compound & space group & system & theory & V_avg (vs. Na, lower cutoff 0.05 V) [V] & Na storage capacity down to 0.05 V [mAh/g] & volume expansion on discharge to 0.05 V vs. Na metal [%] \\
\hline
triclinic Na3Sc(BO3)2 & P-1, No. 2 & metal: Na, role: anode & r2SCAN meta-GGA & 0.20 & 257 & 26 \\